First-principles data

m-HfO2, point defect F(i) | DD-RSH-CAM (remark: the guest may have taken a host atom's site) | r_min(F–Hf), charge state q = +1 2.15 Å